DFT results

CuC2N3 (Cmcm, no. 63) / r²SCAN+D3(BJ)-ATM (remark: doubtful: it includes the strain energy of another functional's geometry) / formation energy: 0.29 eV/atom